{"compound": "Mg7S2Se3Te2", "space_group": "R3m", "system": "ε_biax = +1% in the (0001) plane", "method": "DFT-HSE06", "calculated bandgap [eV]": 2.28}